{"compound": "otherwise clean InP(111)A-2×2", "system": "reaction AsH3(g) + Cl* → AsH2* + HCl(g) (exchange with a surface group; the molecule's H atom bonds to the surface group's Cl atom, and the rest of the molecule stays on the surface) at a surface In atom, H adsorbed on a neighbouring P atom, 1.80 nm² slab cell", "method": "r²SCAN+rVV10", "remark": "the saddle may be that of another motion", "net charge of the reacting In atom from Bader analysis of the transition state [e]": 0.94, "net charge of the reacting Cl atom from Bader analysis of the transition state [e]": -0.34, "net charge of the reacting As atom from Bader analysis of the transition state [e]": 0.17, "net charge of the reacting H atom from Bader analysis of the transition state [e]": 0.34}